Computed values

LiFrCO3 (space group P2_1/c) was studied in r2SCAN, where its E_f equals -1.9 eV per atom.